DFT results

According to r²SCAN, an extra germanium atom in fluorosilicate glass (SiOF) with F content of 7% (Fermi level at the middle of the band gap) (remark: not checked against measurements; the glass is a bond-switching model; no lower charge was tried) has a most stable charge state of 1 e.
According to DD-PBE0 on r2SCAN geometries, an excess Na atom in non-crystalline Ga2O3 (Fermi level at the middle of the band gap) (remark: not checked against measurements; a learned potential made the glass) has a most stable charge state of 1 e.
According to r²SCAN, an added Al atom in a-SiCN:H (H content 39 at.%) (Fermi level at the middle of the band gap) (remark: not checked against measurements; the glass is a bond-switching model) has a most stable charge state of 1 e.
According to HSE06 on r2SCAN geometries, F substituting for C at the Si-core basal-plane 30° Shockley partial in CSi [#186] (4H polytype, Burgers vector 1/3⟨1-100⟩, line along ⟨11-20⟩, glide plane (0001), core structure: glide set, with its core atoms paired along the line, one defect per 12.3 Å of line) (remark: not checked against measurements) has a most stable charge state (at the core, Fermi level at mid-gap) of 1 e, a most stable charge state (in the bulk, Fermi level at mid-gap) of 1 e, a transition level above the bulk valence band (+1/-1, at the core) of 2.38 eV, a transition level above the bulk valence band (+3/+1, in the bulk) of 1.12 eV, a transition level above the bulk valence band (+1/0, in the bulk) of 2.88 eV and a transition level above the bulk valence band (0/-1, in the bulk) of 3.02 eV.
At the HSE06 on r2SCAN geometries level, interstitial B at the 30° Shockley partial in Si [Fd-3m] (Burgers vector 1/6⟨112⟩, line along ⟨110⟩, glide plane (111), core structure: glide set, with its core atoms paired along the line, one defect per 15.4 Å of line) (remark: not checked against measurements) shows a most stable charge state (at the core, Fermi level at mid-gap) of 0.00 e, a most stable charge state (in the bulk, Fermi level at mid-gap) of 1 e, a transition level above the bulk valence band (+1/0, at the core) of 0.42 eV, a transition level above the bulk valence band (0/-1, at the core) of 0.60 eV and a transition level above the bulk valence band (+1/-1, in the bulk) of 0.89 eV.
At the DD-PBE0 on r2SCAN geometries level, an extra Na atom in amorphous SiOCN with 11% H (Fermi level at mid-gap) (remark: not checked against measurements; the glass is a bond-switching model) shows a most stable charge state of 1 e.
At the HSE06 on r2SCAN geometries level, an excess Al atom in non-crystalline LaAlO3 (Fermi level at the middle of the band gap) (remark: not checked against measurements; a learned potential made the glass) shows a most stable charge state of 3 e.
At the HSE06 on r2SCAN geometries level, an isolated In atom dissolved in sp²-bonded a-BN (Fermi level at the middle of the band gap) (remark: not checked against measurements; the glass is a bond-switching model) shows a most stable charge state of 1 e.